First-principles data

Task: estimate the PBEsol on HSE06 geometries result for a boron-on-nitrogen antisite (B_N) in cubic BN (charge +3, spin 1/2, about C1 symmetry, nucleus: B with 3 N at 1.52 to 1.57 Å and 1 B at 1.74 Å, 1.74 Å from the atom with the most spin) (remark: this charge is never the stable one).
Answer: isotropic ¹¹B hyperfine coupling a 36.3 MHz, axial ¹¹B hyperfine coupling b (A∥ = a + 2b) 16.0 MHz, quadrupole coupling eQVzz/h of ¹¹B 0.80 MHz and net spin on the atom (in its Voronoi cell) 0.167 electrons